Calculated properties

formula, case, method, remark, "log10 of the equilibrium fractional coverage by the intact molecule, ignoring reactions (250 °C)"
O-terminated TiN(111) with 1 ML O on the sites of the next N layer and H on 1/3 of the O atoms, "(cyclopentadienyl)tris(dimethylamido)hafnium adsorbed, 0.93 nm² periodic slab, gas held at 10 Pa", transition-state theory on r2SCAN+rVV10, not checked against measurements; crowded by its periodic images, -3.4
Si(100)-(2×1) with H-Si-Si-H surface dimers (one H per dimer atom), "butanal adsorbed, 1.18 nm² periodic slab, gas held at 10 Pa", transition-state theory on r2SCAN+rVV10, not checked against measurements, -9.6